{"compound": "tetragonal Ag₈O₇", "space_group": "#119", "method": "r²SCAN", "net magnetic moment [μB/atom]": 0.07}
{"compound": "K2Hg5Cl12", "space_group": "F-43m", "method": "r2SCAN+rVV10", "net magnetic moment [μB/atom]": 0.00}